{"compound": "Re2HfB", "space_group": "Cmcm, #63", "method": "Meep, on r2SCAN", "wire-grid extinction ratio (ER) at λ = 365 nm [dB]": 44.5, "wire-grid transmittance T at λ = 365 nm [%]": 62}
{"compound": "Th8Al12La6CaNaSi12O20", "space_group": "R-3m, #166", "system": "gap: HSE06, wavelength: 365, period: 100, width: 30, height: 150", "method": "Meep, on r2SCAN", "wire-grid extinction ratio (ER) at λ = 365 nm [dB]": 32.2, "wire-grid transmittance T at λ = 365 nm [%]": 64}
{"compound": "OsScGe", "space_group": "P-62m, #189", "system": "gap: HSE06, wavelength: 365, period: 100, width: 30, height: 150", "method": "Meep, on PBEsol", "wire-grid extinction ratio (ER) at λ = 365 nm [dB]": 41.1, "wire-grid transmittance T at λ = 365 nm [%]": 64}
{"compound": "BiMg3N", "space_group": "P63/mmc, #194", "method": "Meep, on r2SCAN with the gap of HSE06", "wire-grid extinction ratio (ER) at λ = 365 nm [dB]": 55.7, "wire-grid transmittance T at λ = 365 nm [%]": 59}
{"compound": "MgHf2RhPd2Sb3", "space_group": "P3m1", "method": "Meep, on r2SCAN with the gap of HSE06", "wire-grid extinction ratio (ER) at λ = 365 nm [dB]": 47.4, "wire-grid transmittance T at λ = 365 nm [%]": 61}
{"compound": "MgAgAs", "space_group": "F-43m", "method": "Meep, on r2SCAN", "wire-grid extinction ratio (ER) at λ = 365 nm [dB]": 53.6, "wire-grid transmittance T at λ = 365 nm [%]": 58}
{"compound": "VRhO4", "space_group": "Pnc2, #30", "system": "gap: HSE06, wavelength: 365, period: 100, width: 30, height: 150", "method": "Meep, on r2SCAN with the gap of HSE06", "wire-grid extinction ratio (ER) at λ = 365 nm [dB]": 22.7, "wire-grid transmittance T at λ = 365 nm [%]": 67}
{"compound": "Sn5SiO3", "space_group": "P21", "method": "Meep, on r2SCAN", "wire-grid extinction ratio (ER) at λ = 365 nm [dB]": 31.9, "wire-grid transmittance T at λ = 365 nm [%]": 65}
{"compound": "ZnNi2Hf", "space_group": "Fm-3m, #225", "method": "Meep, on r2SCAN", "wire-grid extinction ratio (ER) at λ = 365 nm [dB]": 31.0, "wire-grid transmittance T at λ = 365 nm [%]": 65}
{"compound": "Sc3ZrRh4SbTe3", "space_group": "P-42m", "method": "Meep, on r2SCAN with the gap of HSE06", "wire-grid extinction ratio (ER) at λ = 365 nm [dB]": 47.6, "wire-grid transmittance T at λ = 365 nm [%]": 60}
{"compound": "NiFe2TaTi2As3", "space_group": "I-4m2, #119", "method": "Meep, on r2SCAN with the gap of HSE06", "wire-grid extinction ratio (ER) at λ = 365 nm [dB]": 51.1, "wire-grid transmittance T at λ = 365 nm [%]": 58}
{"compound": "Os3Sc3Ge2B", "space_group": "P-62m, #189", "method": "Meep, on r2SCAN", "wire-grid extinction ratio (ER) at λ = 365 nm [dB]": 50.1, "wire-grid transmittance T at λ = 365 nm [%]": 60}
{"compound": "TmGeO", "space_group": "P-3m1, #164", "method": "Meep, on r2SCAN with the gap of HSE06", "wire-grid extinction ratio (ER) at λ = 365 nm [dB]": 43.2, "wire-grid transmittance T at λ = 365 nm [%]": 57}
{"compound": "Ni4Ge5Te3", "space_group": "P-1", "system": "gap: HSE06, wavelength: 365, period: 100, width: 30, height: 150", "method": "Meep, on r2SCAN", "wire-grid extinction ratio (ER) at λ = 365 nm [dB]": 34.5, "wire-grid transmittance T at λ = 365 nm [%]": 68}
{"compound": "MnCoSi4", "space_group": "I41/acd", "method": "Meep, on r2SCAN with the gap of HSE06", "wire-grid extinction ratio (ER) at λ = 365 nm [dB]": 51.7, "wire-grid transmittance T at λ = 365 nm [%]": 59}
{"compound": "Ru3LaC", "space_group": "Pm-3m, #221", "method": "Meep, on r2SCAN+rVV10", "wire-grid extinction ratio (ER) at λ = 365 nm [dB]": 28.4, "wire-grid transmittance T at λ = 365 nm [%]": 65}
{"compound": "half-Heusler PtHfGe", "space_group": "F-43m, #216", "method": "Meep, on r2SCAN with the gap of HSE06", "wire-grid extinction ratio (ER) at λ = 365 nm [dB]": 52.3, "wire-grid transmittance T at λ = 365 nm [%]": 51}
{"compound": "ordered Ga0.5Al0.5Bi", "space_group": "I-42d, #122", "system": "gap: HSE06, wavelength: 365, period: 100, width: 30, height: 150", "method": "Meep, on r2SCAN", "wire-grid extinction ratio (ER) at λ = 365 nm [dB]": 59.5, "wire-grid transmittance T at λ = 365 nm [%]": 57}
{"compound": "Mo2Rh3PdO12", "space_group": "Cmm2, #35", "system": "gap: HSE06, wavelength: 365, period: 100, width: 30, height: 255", "method": "Meep, on r2SCAN+U", "wire-grid extinction ratio (ER) at λ = 365 nm [dB]": 31.2, "wire-grid transmittance T at λ = 365 nm [%]": 57}
{"compound": "CrB4", "space_group": "Immm, #71", "method": "Meep, on r2SCAN", "wire-grid extinction ratio (ER) at λ = 365 nm [dB]": 41.8, "wire-grid transmittance T at λ = 365 nm [%]": 62}
{"compound": "TaW2GeSi5", "space_group": "P4/nmm", "method": "Meep, on r2SCAN", "remark": "a lower bound", "wire-grid extinction ratio (ER) at λ = 365 nm [dB]": 67.6}
{"compound": "orthorhombic PdSe2", "space_group": "Pbca, #61", "system": "gap: HSE06, wavelength: 365, period: 100, width: 30, height: 150", "method": "Meep, on r2SCAN", "wire-grid extinction ratio (ER) at λ = 365 nm [dB]": 26.0, "wire-grid transmittance T at λ = 365 nm [%]": 65}
{"compound": "CaGe3Si4", "space_group": "P-3m1, #164", "system": "gap: own, wavelength: 365, period: 100, width: 30, height: 150", "method": "Meep, on r2SCAN", "wire-grid extinction ratio (ER) at λ = 365 nm [dB]": 53.7, "wire-grid transmittance T at λ = 365 nm [%]": 55}
{"compound": "Sr2Fe3Al9", "space_group": "Cmcm", "system": "gap: HSE06, wavelength: 365, period: 100, width: 30, height: 150", "method": "Meep, on r2SCAN", "wire-grid extinction ratio (ER) at λ = 365 nm [dB]": 32.9, "wire-grid transmittance T at λ = 365 nm [%]": 67}
{"compound": "BiGa4Sb3", "space_group": "I-42m, #121", "method": "Meep, on r2SCAN", "wire-grid extinction ratio (ER) at λ = 365 nm [dB]": 58.8, "wire-grid transmittance T at λ = 365 nm [%]": 57}
{"compound": "NiRe4Ta5", "space_group": "P4/m, #83", "system": "gap: HSE06, wavelength: 365, period: 100, width: 30, height: 150", "method": "Meep, on r2SCAN", "wire-grid extinction ratio (ER) at λ = 365 nm [dB]": 44.4, "wire-grid transmittance T at λ = 365 nm [%]": 62}
{"compound": "AlZnRu2Sc4", "space_group": "P4/mmm, #123", "method": "Meep, on r2SCAN", "wire-grid extinction ratio (ER) at λ = 365 nm [dB]": 37.7, "wire-grid transmittance T at λ = 365 nm [%]": 64}
{"compound": "IrRhTaYSb2", "space_group": "I212121, #24", "method": "Meep, on r2SCAN with the gap of HSE06", "wire-grid extinction ratio (ER) at λ = 365 nm [dB]": 50.3, "wire-grid transmittance T at λ = 365 nm [%]": 59}
{"compound": "AuCu3-type YIn3", "space_group": "Pm-3m", "system": "gap: HSE06, wavelength: 365, period: 100, width: 30, height: 150", "method": "an index that was given by hand", "remark": "with an index that was given by hand", "wire-grid extinction ratio (ER) at λ = 365 nm [dB]": 41.7, "wire-grid transmittance T at λ = 365 nm [%]": 62, "refractive index n of the film at 365 nm": 3.47, "imaginary part of the film's refractive index at 365 nm": 2.45}
{"compound": "TaNbMoSi6", "space_group": "P3112", "method": "Meep, on r2SCAN", "wire-grid extinction ratio (ER) at λ = 365 nm [dB]": 65.0, "wire-grid transmittance T at λ = 365 nm [%]": 57}
{"compound": "SnY3LaSb3", "space_group": "Pm-3m, #221", "method": "Meep, on r2SCAN", "wire-grid extinction ratio (ER) at λ = 365 nm [dB]": 24.9, "wire-grid transmittance T at λ = 365 nm [%]": 66}
{"compound": "AuGe2", "space_group": "Pbca", "system": "gap: HSE06, wavelength: 365, period: 100, width: 30, height: 150", "method": "Meep, on r2SCAN", "wire-grid extinction ratio (ER) at λ = 365 nm [dB]": 32.5, "wire-grid transmittance T at λ = 365 nm [%]": 73}